According to HSE06, orthorhombic CaGe3S4 (space group Cmcm) has a calculated energy gap of 1.1 eV.

According to HSE06, trigonal TlPbSbCl6 (space group P-31c) has a calculated minimum direct band gap of 3.25 eV, a calculated band-gap energy (incl. SOC) of 2.98 eV and a calculated lowest direct bandgap including spin-orbit interaction of 2.98 eV.

According to r2SCAN, hexagonal Zr2MoB6 (space group P6/mmm) has a d_NN(B–B) of 1.77 Å, a Mo–B nearest-neighbor distance of 2.49 Å and a Zr–B nearest-neighbor distance of 2.51 Å.

At the r2SCAN level, Pr3ReO8 (space group P21/c) shows an electron effective mass along a direction 26° from [101] of 1.8 m_e, an electron m* (∥ b) of 2.7 m_e and an electron effective mass along a direction 13° from [10−1] of 21 m_e.

According to r²SCAN+rVV10, tetragonal Cs2HfCl5F (space group I4mm) has an effective mass of conduction electrons within the a–b plane of 1.4 m_e.

According to r2SCAN, tetragonal Ti5Pd4P4 (space group I4/m) has a real part of the dielectric function at 633 nm of -0.30 and an optical dielectric constant (imaginary part, 633 nm) of 20.

At the r²SCAN+rVV10 level, monoclinic Ba2AuP2 (space group C2/m) shows a C44 of 34.1 GPa, a C55 of 37.7 GPa, a C66 of 22.2 GPa, a C15 of -8.8 GPa, a C25 of 1.2 GPa and a C35 of 1.6 GPa.

At the r²SCAN+rVV10 level, monoclinic C5H4N2O5Pb (space group P21/c) shows a heat of formation of -0.7 eV atom⁻¹.